Computed values

r²SCAN gives a free-standing 1.83 nm thick (110) film of TiAl [P4/mmm] (indices of the four-atom cell, 13 atomic layers, both faces Al-terminated, 300 K, current along [1-10]) (remark: not checked against measurements; magnetic here, unlike the bulk, perhaps spuriously; functionals differ widely on its moments) a ballistic conductance per width (Fermi level shifted by -0.2 eV) of 13.7 G₀/nm, a ballistic conductance per width (Fermi level shifted by -0.1 eV) of 13.5 G₀/nm, a ballistic conductance per width (Fermi level shifted by +0.1 eV) of 13.8 G₀/nm and a ballistic conductance per width (Fermi level shifted by +0.2 eV) of 15.1 G₀/nm.
RPBE on rescaled r2SCAN geometries gives a free-standing 1.23 nm thick (001) film of PdSi [Pnma] (16 atomic layers, both faces Si-terminated and cut 0.73 Å above the next Pd layer, 300 K, current along [100]) (remark: not checked against measurements) a ballistic conductance per width of 6.03 G₀/nm, a ballistic conductance per cross-sectional area of 0.376 ×10¹⁵ S/m², a ratio to the bulk's ballistic conductance per area of 0.648 and a ratio to the bulk's conductivity (at the same constant relaxation time) of 0.389.
r²SCAN predicts that a suspended (101)-oriented film, 0.37 nm in thickness, of tetragonal CuAl$_{2}$ [I4/mcm] (6 atomic layers, both faces Al-terminated and cut 0.34 Å above the next Cu layer, 300 K, current along [010]) (remark: not checked against measurements) has a ballistic conductance per width (Fermi level shifted by +0.2 eV) of 3.71 G₀/nm.
PBEsol on rescaled r2SCAN geometries predicts that a free-standing 2.95 nm thick (001) film of NbAs [I41md] (20 atomic layers, unlike faces with the top one Nb-terminated, with 8.3 N atoms/nm² adsorbed in an ordered layer on the top face, 300 K, current along the less conductive in-plane <100> axis) (remark: not checked against measurements) has a ballistic conductance per width (Fermi level shifted by -0.2 eV) of 12.8 G₀/nm, a ballistic conductance per width (Fermi level shifted by -0.1 eV) of 10.9 G₀/nm, a ballistic conductance per width (Fermi level shifted by +0.1 eV) of 5.78 G₀/nm and a ballistic conductance per width (Fermi level shifted by +0.2 eV) of 5.27 G₀/nm.
PBEsol on rescaled r2SCAN geometries predicts that a suspended (0001)-oriented film, 0.5 nm in thickness, of trigonal Cu$_{2}$Al$_{3}$ [P-3m1] (5 atomic layers, both faces Al-terminated and cut 0.95 Å above the next Cu layer, 300 K, current along [1-100]) (remark: not checked against measurements) has a ballistic conductance per width of 7.32 G₀/nm, a ballistic conductance per cross-sectional area of 1.14 ×10¹⁵ S/m², a ratio to the bulk's ballistic conductance per area of 1.92 and a ratio to the bulk's conductivity (at the same constant relaxation time) of 1.96.
RPBE on rescaled PBEsol geometries gives a suspended (0001)-oriented film, 2.38 nm in thickness, of hexagonal Co [P6$_{3}$/mmc] (12 atomic layers, 300 K, current along [11-20]) (remark: not checked against measurements) a ballistic conductance per width (Fermi level shifted by -0.2 eV) of 32.9 G₀/nm, a ballistic conductance per width (Fermi level shifted by -0.1 eV) of 32.9 G₀/nm, a ballistic conductance per width (Fermi level shifted by +0.1 eV) of 35.0 G₀/nm and a ballistic conductance per width (Fermi level shifted by +0.2 eV) of 37.3 G₀/nm.
PBEsol on rescaled r2SCAN geometries gives a suspended (10-11)-oriented film, 0.45 nm in thickness, of hexagonal Ti [P6$_{3}$/mmc] (4 atomic layers, both faces Ti-terminated and cut 0.37 Å above the next layer, 300 K, current along [11-2-3]) (remark: not checked against measurements; very sensitive to the Fermi level) a ballistic conductance per width (Fermi level shifted by -0.2 eV) of 2.82 G₀/nm, a ballistic conductance per width (Fermi level shifted by -0.1 eV) of 1.59 G₀/nm, a ballistic conductance per width (Fermi level shifted by +0.1 eV) of 3.86 G₀/nm and a ballistic conductance per width (Fermi level shifted by +0.2 eV) of 7.70 G₀/nm.
PBEsol + non-self-consistent spin-orbit coupling on rescaled r2SCAN geometries predicts that a suspended (111)-oriented film, 3.04 nm in thickness, of cubic ZrN [Fm-3m] (23 atomic layers, both faces Zr-terminated, 300 K, current along [10-1]) (remark: not checked against measurements; functionals differ widely on its moments; run without spin, though it may be magnetic) has a ballistic conductance per width of 28.0 G₀/nm, a ballistic conductance per cross-sectional area of 0.717 ×10¹⁵ S/m², a ratio to the bulk's ballistic conductance per area of 0.629 and a ratio to the bulk's conductivity (at the same constant relaxation time) of 0.358.
PBEsol + non-self-consistent spin-orbit coupling on rescaled r2SCAN geometries predicts that a suspended (110)-oriented film, 0.83 nm in thickness, of orthorhombic HfSi$_{2}$ [Cmcm] (14 atomic layers, both faces Si-terminated and cut 0.38 Å above the next Si layer, 300 K, current along [1-10]) (remark: not checked against measurements) has a ballistic conductance per width of 2.53 G₀/nm, a ballistic conductance per cross-sectional area of 0.238 ×10¹⁵ S/m², a ratio to the bulk's ballistic conductance per area of 0.942 and a ratio to the bulk's conductivity (at the same constant relaxation time) of 0.511.
PBEsol + non-self-consistent spin-orbit coupling on rescaled r2SCAN geometries gives a free-standing 0.43 nm thick (111) film of IrAl [Pm-3m] (5 atomic layers, both faces Al-terminated, 300 K, current along [1-21]) (remark: not checked against measurements) a ballistic conductance per width (Fermi level shifted by +0.2 eV) of 1.83 G₀/nm.
RPBE on rescaled r2SCAN geometries predicts that a suspended (100)-oriented film, 1.07 nm in thickness, of cubic Cu [Fm-3m] (6 atomic layers, with 7.8 Cl atoms/nm² adsorbed in an ordered layer on the top face, 300 K, current along [001]) (remark: not checked against measurements) has a ballistic conductance per width (Fermi level shifted by -0.2 eV) of 10.5 G₀/nm, a ballistic conductance per width (Fermi level shifted by -0.1 eV) of 9.21 G₀/nm, a ballistic conductance per width (Fermi level shifted by +0.1 eV) of 10.9 G₀/nm and a ballistic conductance per width (Fermi level shifted by +0.2 eV) of 12.2 G₀/nm.
PBEsol + non-self-consistent spin-orbit coupling on rescaled r2SCAN geometries predicts that a suspended (100)-oriented film, 1.08 nm in thickness, of cubic PtAl$_{2}$ [Fm-3m] (7 atomic layers, both faces Al-terminated, 300 K, current along [011]) (remark: not checked against measurements) has a ballistic conductance per width of 7.13 G₀/nm, a ballistic conductance per cross-sectional area of 0.511 ×10¹⁵ S/m², a ratio to the bulk's ballistic conductance per area of 0.597 and a ratio to the bulk's conductivity (at the same constant relaxation time) of 0.433.